Calculations on MgZnO2 in P4/mmm with PBEsol (remark: doubtful: it includes the strain energy of another functional's geometry) yield an energy of formation of -2.08 eV per atom. With PET-OMat-S+D3(BJ) (machine-learned potential), we obtain for a nanosheet of MnReS4 in P-1, triclinic (N = 2 layers) a cleavage energy of 0.48 J/m².